With ωB97M-V//ωB97X-D3(BJ), we obtain for the gas-phase dissociative ionization e⁻ + AlH2(NHtBu) → AlH2⁺ + NHtBu + 2 e⁻ (remark: not checked against measurements) a thermodynamic threshold energy at 0 K of 11.40 eV.
With RPBE on r2SCAN+rVV10 geometries, we obtain for lone Ga adatom on a suspended h-BN sheet, one layer thick, with a tetravacancy of one N and its three neighbours, its 6 edge atoms replaced by O (remark: not checked against measurements) a permeation barrier across the sheet, referenced to the landing site of 0.88 eV.
With r2SCAN-D4//ωB97X-D3(BJ), we obtain for the reaction Ir(acac) + HCl → IrH(acac)Cl in the gas phase (acac: acetylacetonate) (remark: the same calculation in ωB97M-V missed its lab check on transition metals' reaction enthalpies) a molar reaction enthalpy Δ$_r$H at T = 298 K of -258.8 kJ mol⁻¹.
Calculations on the point defect N$_\text{O}$ in ferroelectric LiTaO$_3$ with HSE06 (remark: the host's gap is unsure; not checked against measurements) yield a (4+/1-) thermodynamic transition level above the valence band edge of 2.26 eV and a (4+/1-) thermodynamic transition level below the conduction band edge of 3.23 eV.